Calculated properties

| formula | symmetry | case | theory | largest long-lived d-shell local moment in the paramagnetic state [Bohr magnetons] | largest unscreened (instantaneous) d-shell local moment [Bohr magnetons] |
|---|---|---|---|---|---|
| VS | P-6m2 | substitutional indium on the vanadium site, 1 of 18 replaced | PBEsol+DMFT | 0.410 | 1.961 |